First-principles data

Ga$_{2}$MoNb$_{2}$ (P4/mbm, tetragonal), (101) face, 7.8 Å film / r²SCAN / workfunction 4.0 eV
MgHf2Ni2 (P4/mbm), (100) surface, 14.4 Å film / HSE / workfunction 3.9 eV